Computed values

| Compound | Space group | System | Theory | Remark | Result |
|---|---|---|---|---|---|
| Pb2SnBr2I4 | P3m1 | neutral Pb vacancy (next to 3 Br and 3 I), 36-atom cell | PBE+D3(BJ) | - | M_tot per cell 1.984 μ_B; maximum atom-resolved spin moment 0.204 μ_B |
| Al₂PAs | P4̄m2, No. 115 | neutral point defect Liᵢ, 64-atom cell | DFT (r2SCAN) | - | calculated maximum gap around the Fermi energy 1.560 eV; calculated ε(lowest unoccupied) − ε(highest occupied) 0.000 eV |
| CGe2Si5 | R3m | Ga substituting for Ge (site 2 of 2), 1 in 8 | DFT-PBE | - | length of lattice vector a 3.732 Å; c lattice constant 37.24 Å; average of the 4 shortest interatomic distances from the doping site 2.384 Å; ΔV_atom/V_atom -0.121 % |
| In3Al2AsSb4 | Cm | Pb substituting for In (site 2 of 3), 1 in 9 | DFT-PBEsol | doubtful: it includes the strain energy of another functional's geometry | substitution energy E_sub 0.83 eV |